Simulation summary

## BaYAgTe3 [P21/m]
r2SCAN+rVV10 results
C$_{46}$: -1.1 GPa

## tetragonal Ti-Pd-Cu compound Ti$_{2}$Pd$_{3}$Cu [P4mm]
r²SCAN results
C$_{11}$: 209 GPa
C$_{12}$: 175 GPa
C$_{13}$: 132 GPa
C$_{33}$: 278 GPa
C$_{44}$: 75.0 GPa
C$_{66}$: 111 GPa

## monoclinic Ba-Ag-Zn compound Ba$_{2}$AgZn$_{3}$ [Cm]
r²SCAN results
C$_{11}$: 47.0 GPa
C$_{12}$: 26.6 GPa
C$_{13}$: 21.8 GPa
C$_{22}$: 49.1 GPa
C$_{23}$: 27.4 GPa
C$_{33}$: 46.9 GPa

## monoclinic lanthanum tin bismuth telluride (La$_{4}$SnBiTe$_{2}$) [P2/m]
r2SCAN+rVV10 results
C$_{46}$: 19.9 GPa

## Mg4In3Bi [Pmma]
r²SCAN results
C$_{11}$: 60.3 GPa
C$_{12}$: 37.5 GPa
C$_{13}$: 40.2 GPa
C$_{22}$: 55.8 GPa
C$_{23}$: 37.2 GPa
C$_{33}$: 58.4 GPa

## monoclinic chromium oxide (Cr$_{3}$O$_{5}$) [C2/c]
r2SCAN+U results
C$_{11}$: 328 GPa
C$_{12}$: 135 GPa
C$_{13}$: 147 GPa
C$_{22}$: 413 GPa
C$_{23}$: 133 GPa
C$_{33}$: 376 GPa

## orthorhombic Ba-Pd compound Ba$_{2}$Pd [Pnma]
r²SCAN results
remark: elastically unstable
C$_{44}$: 9.2 GPa
C$_{55}$: -0.8 GPa
C$_{66}$: 8.5 GPa

## Ba3CuSb2O9 [C2/m]
r²SCAN results
remark: elastically unstable
C$_{44}$: 3.5 GPa
C$_{55}$: 73.8 GPa
C$_{66}$: 54.5 GPa
C$_{15}$: 7.0 GPa
C$_{25}$: 16.1 GPa
C$_{35}$: 13.8 GPa

## BaIn2Sb2 [P63/mmc]
r2SCAN+rVV10 results
C$_{11}$: 71.4 GPa
C$_{12}$: 25.7 GPa
C$_{13}$: 25.4 GPa
C$_{33}$: 66.2 GPa
C$_{44}$: 24.3 GPa

## rhombohedral mercury vanadium fluoride (HgVF$_{6}$) [R$\bar{3}$]
r²SCAN results
C$_{11}$: 34.5 GPa
C$_{12}$: 9.4 GPa
C$_{13}$: 20.1 GPa
C$_{33}$: 46.1 GPa
C$_{44}$: 19.3 GPa
C$_{14}$: -8.6 GPa

## BaTiCuAs2 [I-4m2]
r²SCAN results
C$_{11}$: 117 GPa
C$_{12}$: 34.0 GPa
C$_{13}$: 41.0 GPa
C$_{33}$: 92.0 GPa
C$_{44}$: 29.0 GPa
C$_{66}$: 40.3 GPa

## tetragonal niobium ruthenium silicide (Nb$_{2}$RuSi$_{2}$) [P4/mbm]
r²SCAN results
C$_{11}$: 399 GPa
C$_{12}$: 161 GPa
C$_{13}$: 134 GPa
C$_{33}$: 324 GPa
C$_{44}$: 130 GPa
C$_{66}$: 160 GPa

## AuGeP [C2]
r²SCAN results
C$_{44}$: 73.5 GPa
C$_{55}$: 75.7 GPa
C$_{66}$: 29.2 GPa
C$_{15}$: -31.5 GPa
C$_{25}$: -1.9 GPa
C$_{35}$: -54.5 GPa

## triclinic zinc manganese oxide (ZnMn$_{3}$O$_{10}$) [P$\bar{1}$]
r2SCAN+U+rVV10 results
C$_{24}$: -1.2 GPa
C$_{25}$: 1.7 GPa
C$_{26}$: -0.6 GPa
C$_{34}$: -0.2 GPa
C$_{35}$: 1.0 GPa
C$_{36}$: 0.8 GPa

## Sr2MgCrN4 [Pmmn]
r²SCAN results
remark: elastically unstable
C$_{11}$: 197 GPa
C$_{12}$: 45.1 GPa
C$_{13}$: 50.5 GPa
C$_{22}$: 174 GPa
C$_{23}$: 80.0 GPa
C$_{33}$: 191 GPa

## monoclinic strontium lead oxide (Sr$_{2}$Pb$_{3}$O$_{8}$) [C2/m]
r²SCAN results
C$_{44}$: 39.0 GPa
C$_{55}$: 43.3 GPa
C$_{66}$: 20.9 GPa
C$_{15}$: -3.9 GPa
C$_{25}$: -3.6 GPa
C$_{35}$: -12.3 GPa